Calculated properties

| crystal | symmetry | method | remark | result |
|---|---|---|---|---|
| MnAs (10-10) [P63/mmc]/Mg (0001) [P63/mmc] | - | r²SCAN+rVV10 | - | work of separation W_sep 1.39 J m-2; closest atomic contact across the interface 2.52 Å; contact potential difference Φ(film) − Φ(substrate) 1.05 eV |
| R-3m TlBiTe2(01-12) on R-3c Al2O3(0001), fit 2 | - | r²SCAN+rVV10 | - | work of separation W_sep 0.771 J m-2; closest atomic contact across the interface 2.59 Å; interface dipole potential step ΔV 1.50 eV |
| AlAsP (P fraction 0.875)/AlGaAs (Al fraction 0.1875), strained to GaAs0.75P0.25 (001) | - | HSE06+SOC | - | conduction band discontinuity ΔE_c (positive if higher in the second layer) 0.495 eV; valence band discontinuity ΔE_v (positive if higher in the first layer) -0.873 eV; calculated bandgap of the first layer 1.97 eV; calculated bandgap of the second layer 1.59 eV |
| Ag (111) [Fm-3m]/InNbO4 (010) [P2/c] | - | r²SCAN+rVV10 | this method failed a lab check: work of separation | work of separation W_sep 1.02 J m-2 |
| NdTe (100) [Fm-3m]/PmPo (100) [Fm-3m] | - | r²SCAN+rVV10 | - | work of separation W_sep 0.965 J m-2; closest atomic contact across the interface 3.09 Å; contact potential difference Φ(film) − Φ(substrate) -0.350 eV |
| Fd-3m Ge(100) on C2/m BiSe2(100) | - | r²SCAN+rVV10 with HSE06 band edges | - | valence band discontinuity ΔE_v (positive if higher in the film) 0.384 eV; conduction band discontinuity ΔE_c (positive if higher in the film) 0.111 eV |
| Cu (111) [Fm-3m]/SrN6 (113) [Fddd] | - | r²SCAN+rVV10 | - | closest atomic contact across the interface 2.16 Å; interface dipole potential step ΔV 1.35 eV |
| NaBr (100) [Fm-3m]/CaIn2P2 (10-10) [P63/mmc] | - | r²SCAN+rVV10 | - | work of separation W_sep 0.284 J m-2; closest atomic contact across the interface 2.91 Å; interface dipole potential step ΔV -1.01 eV |
| Cu (100) [Fm-3m]/SrZrO3 (100) [Pm-3m] | - | r²SCAN+rVV10 | this method failed a lab check: work of separation | work of separation W_sep 1.36 J m-2 |
| Sn (100)–La2O3 (0001) interface | - | r²SCAN+rVV10 | - | interface distance d_int 2.46 Å |
| monolayer Bi2Se3 on Y(0001) | - | r²SCAN+rVV10 | the sheet didn't stay whole | work of adhesion W_adh for rigid separation 5.24 J m-2; vertical distance between the monolayer and the surface 1.86 Å; work function Φ of the contact 3.37 eV; vacuum level change (sheet-covered minus bare surface) 1.42 eV |
| HfZrO4 (001) [P-1] [baddeleyite (001)]/GdScO3 (110) [Pnma] | - | r²SCAN+rVV10 | - | work of separation W_sep 2.50 J m-2; closest atomic contact across the interface 2.04 Å; interface dipole potential step ΔV 0.180 eV |
| SrGeO3 (11-1) [C2/c]/GeSe (001) [Pnma], fit 2 | - | r²SCAN+rVV10 | - | work of separation W_sep 0.482 J m-2; closest atomic contact across the interface 1.96 Å; interface dipole potential step ΔV -0.233 eV |
| R-3m Sb(0001) on F-43m BN(110) | - | r²SCAN+rVV10 with HSE06 band edges | this method failed a lab check: a barrier's change between two metals on one substrate | n-SBH 1.84 eV; p-SBH 3.95 eV |
| Bi2Te3 (0001) [R-3m]/Li2O (111) [Fm-3m] heterojunction | - | r²SCAN+rVV10 with HSE06 band edges | - | valence band discontinuity ΔE_v (positive if higher in the film) 0.167 eV; conduction band discontinuity ΔE_c (positive if higher in the film) -6.24 eV |
| BaHfN2 (001) [P4/nmm]/MgO (100) [Fm-3m] heterojunction | - | r²SCAN+rVV10 with HSE06 band edges | - | valence band discontinuity ΔE_v (positive if higher in the film) 1.76 eV; conduction band discontinuity ΔE_c (positive if higher in the film) -2.79 eV |
| CdS/In0.875Ga0.125As0.5625P0.4375, strained to InP (110) | - | HSE06+SOC | - | valence band discontinuity ΔE_v (positive if higher in the first layer) -1.26 eV; calculated bandgap of the first layer 2.09 eV; calculated bandgap of the second layer 0.814 eV |
| Ba2PbO4 (001) [I4/mmm]/SnF3 (100) [Fm-3m] heterojunction | - | r²SCAN+rVV10 with HSE06 band edges | - | valence band discontinuity ΔE_v (positive if higher in the film) 0.0278 eV; conduction band discontinuity ΔE_c (positive if higher in the film) -1.53 eV |
| P63/mmc ScAl3C3(0001) on Fd-3m ZnAl2O4(111) | - | r²SCAN+rVV10 with HSE06 band edges | - | valence band discontinuity ΔE_v (positive if higher in the film) 4.91 eV; conduction band discontinuity ΔE_c (positive if higher in the film) -0.397 eV |
| cubic Zn4Se3S | #215 | r²SCAN | - | ΔH_f -0.9 eV per atom |
| BaCu2Se2 (001) [Pnma]/BaTiO3 (100) [P4mm] heterojunction, fit 2 | - | r²SCAN+rVV10 with HSE06 band edges | - | valence band discontinuity ΔE_v (positive if higher in the film) 3.07 eV; conduction band discontinuity ΔE_c (positive if higher in the film) 1.47 eV |
| Al (100) [Fm-3m]/KBr (100) [Fm-3m] Schottky contact | - | r²SCAN+rVV10 with HSE06 band edges | this method failed a lab check: a barrier's change between two metals on one substrate | n-SBH 2.75 eV; p-SBH 2.77 eV |
| MgGeN2 (100) [Pna21]/YN (100) [Fm-3m] heterojunction | - | r²SCAN+rVV10 with HSE06 band edges | - | valence band discontinuity ΔE_v (positive if higher in the film) -1.26 eV; conduction band discontinuity ΔE_c (positive if higher in the film) 1.85 eV |
| Ag (100) [Fm-3m]/InBr (010) [Cmcm] Schottky contact | - | r²SCAN+rVV10 with HSE06 band edges | this method failed a lab check: a barrier's change between two metals on one substrate | n-SBH 0.520 eV; p-SBH 0.786 eV |